* Pt(111) with adsorbed cyclo-C(CH2)CHCHCHCH: rev-vdW-DF2 shortest bond from adsorbate C to surface Pt 2.12 Å, longest C-C bond length within the adsorbate 1.49 Å